When the reaction O-H* + SiCl4 + MeNH2 → O-SiCl3* + MeNH2·HCl (first ligand exchange) on α-cristobalite SiO2(101) with a single-silanol density of 4.9 nm⁻² (in-plane supercell area of 1.63 nm²) is calculated with RPBE//r²SCAN+rVV10 (remark: r2SCAN+rVV10 missed its lab check on barriers), the activation energy E_a measured from the adsorbed state is 0.62 eV, the E_TS relative to the separated reactants is 0.48 eV, the reverse activation barrier E_a,r with respect to the adsorbed products is 1.49 eV and the overall ΔE‡ including the desorption step (greatest rise from any state to any that follows it) is 0.62 eV.

We ran rev-vdW-DF2//r²SCAN+rVV10 on the reaction WF5* → WF4* + F* (further dissociation; following WF6 → WF5* + F*; the grafted W is bonded to two O of the surface) on bare monoclinic ZrO2(-111) (1.33 nm² cell) (remark: not checked against measurements) and found that its forward reaction barrier, E_a,fwd is 0.42 eV and its energy barrier of the reverse step is 0.51 eV.

We ran ωB97M-V//r²SCAN+rVV10 on the ligand transfer F* + HCl → Cl* + HF, which hands Cl to a top Hf atom (originally bonded to 6 F) on amorphous form of HfOF2 (surface area of 1.39 nm² per cell) (remark: r2SCAN+rVV10 missed its lab check on barriers; one site of one small amorphous model; the barrier may be largely the molecule's release from another site) and found that its E_a from the adsorbed state is 0.72 eV, its TS energy relative to separated reactants is 0.21 eV, its reverse barrier height referenced to the adsorbed products is 0.29 eV and its E_a,overall (largest rise from any state to a later one, incl. desorption) is 0.76 eV.

We ran RPBE//r²SCAN+rVV10 on the etch step (*Ge)SiH3 → *GeH + SiH2(g) (SiH2 leaving) on (111) surface of germanium with every outermost atom terminated by a single hydrogen atom (simulation cell of 1.25 nm²) (remark: r2SCAN+rVV10 missed its lab check on barriers; a lower path may exist; no saddle was found) and found that its kinetic barrier is 2.57 eV.